With r2SCAN, we obtain for lakargiite (CaZrO3) a fully quasi-harmonic mean linear thermal expansivity at T = 300 K computed with r2SCAN of 8.7 10⁻⁶/K, a r²SCAN fraction of the positive part of CTE(300 K) compensated by modes with γ_i < 0 of 0.00 %, a minimum principal CTE α_min at 300 K (r2SCAN) of 2.1 10⁻⁶/K, a largest principal thermal expansion coefficient at 300 K calculated with r2SCAN of 12.6 10⁻⁶/K, a spread of the three axial thermal expansion coefficients at 300 K (r2SCAN) of 10.6 10⁻⁶/K and a thermal expansion coefficient along the axis of lowest expansion at 300 K calculated with r2SCAN of 2.1 10⁻⁶/K. Experiment gives it a linear thermal expansion coefficient of 10.5 10⁻⁶/K (mean over a temperature range).